- tetragonal TaNbSn (space group I4mm), neutral niobium vacancy (VNb), 27-atom cell, from the pure elements: DFT-PBEsol defect formation energy 2.46 eV
- hexagonal CuAl₅ (space group P6̄m2), neutral aluminum vacancy (VAl) (site 3 of 3), 24-atom cell, Cu-rich: DFT (LDA) (remark: doubtful: it includes the strain energy of another functional's geometry) defect formation energy 0.76 eV
- hexagonal ZrTa₂NbN₄ (space group P6̄m2), neutral hydrogen at an interstitial site (Hᵢ), 32-atom cell, from the pure elements: hybrid DFT (HSE06) (remark: doubtful: it includes the strain energy of another functional's geometry) defect formation energy 0.57 eV
- triclinic La₁₃Zn₂ (space group P1̄), neutral lanthanum interstitial (Laᵢ), 30-atom cell, La-rich: DFT-PBEsol defect formation energy 1.07 eV